DFT results

clean RuAl(110) surface, surface Ru atom (bonded to 6 Al and 4 Ru, and to 2 C of the adsorbate; 0.1 Å above the adsorbate-free surface's top heavy atom) beside intact adsorbed acetylacetone (enol), adsorbed at an areal density of 1.00/nm² / RPBE ΔSCF on r²SCAN+rVV10 geometries (remark: its lab check passed, but had no case like this) / ΔEB(Ru 3d5/2) relative to the substrate line 0.21 eV